crystal; space group; system; theory; remark; surface energy per unit area [J/m^2]
AuPt2Te3(0001) slab; P-3m1; 5.1 Å thick; r2SCAN+SOC; doubtful: it includes the strain energy of another functional's geometry; 0.25
AlGa2Ni4Y(11-20) slab; R-3m; 8.0 Å thick; DFT (PBEsol); -; 1.72
InNiCoHf(110) slab; F-43m; 8.7 Å thick; HSEsol; doubtful: it includes the strain energy of another functional's geometry; 2.22
Bi2SrLi4(10-10) slab; R-3m; 6.9 Å thick; rev-vdW-DF2; doubtful: it includes the strain energy of another functional's geometry; 0.79